According to r²SCAN+U, CoMnCrO4 (Imma) has a formation energy of -1.91 eV/atom.

According to r²SCAN, Sr2Au4ZnSi3 (strontium gold zinc silicide) (P-4m2, tetragonal) has a formation energy of -0.54 eV/atom.

According to r²SCAN, Sc4BBrCl4 (C2/m) has a formation energy of -1.84 eV/atom.

At the r²SCAN level, Ac1 Ag1 O6 Se2 (R-3, rhombohedral) shows a formation energy of -1.55 eV/atom.

According to r²SCAN+rVV10, B1 Cs1 K2 Se3 (Pmmn, orthorhombic) has a formation energy of -1.05 eV/atom.

According to r²SCAN+rVV10, C10H8Cl2N8Zn (Cc, monoclinic) has a formation energy of -0.17 eV/atom.

At the r²SCAN level, GdAuAl4Ge2 (R-3m) shows a formation energy of -0.51 eV/atom.

According to r²SCAN, Sc3AgAl (Cmcm) has a formation energy of -0.28 eV/atom.

According to r²SCAN, Sr8PtAu2N (strontium platinum gold nitride) (P2/m, monoclinic) has a formation energy of -0.60 eV/atom.

According to r²SCAN, the Y-Ag-In compound YAg4In (F-43m, cubic) has a formation energy of -0.25 eV/atom.

According to r²SCAN, the Zr-Ti-Au compound Zr2TiAu (Ama2, orthorhombic) has a formation energy of -0.35 eV/atom.

According to r²SCAN, YbMnGe (ytterbium manganese germanide) (Pnma, orthorhombic) has a formation energy of -0.63 eV/atom.

According to r²SCAN, Ag2CuPdF6 (silver copper palladium fluoride) (P21/c, monoclinic) has a formation energy of -1.44 eV/atom.

At the r²SCAN level, Ni3 S2 Sb2 (I213, cubic) shows a formation energy of -0.33 eV/atom.

According to r²SCAN, Sr2Ge2Si (C2/m) has a formation energy of -0.53 eV/atom.

According to r²SCAN, the Hf-Ag-Au compound Hf2AgAu3 (P4mm, tetragonal) has a formation energy of -0.46 eV/atom.